Task: estimate the PBE result for InGaScAlO6 (Cm) (at a pressure of 7.5 GPa).
Answer: largest O–ligand distance in the first coordination shell 2.185 Å and relative change in volume ΔV/V0 -5.349 %

Q: What does PBEsol give for ordered Sn0.75Si0.25O2 (Immm) (biaxially strained by +1.5% in the (001) plane)?
A: The largest O–ligand distance in the first coordination shell is 2.072 Å and the strain along the (001) plane normal is -0.710 %.